Calculated properties

We ran r2SCAN+rVV10 on orthorhombic ordered RuBr0.5Cl2.5 (Pmmn) and found that its ΔEf is -0.75 eV atom⁻¹.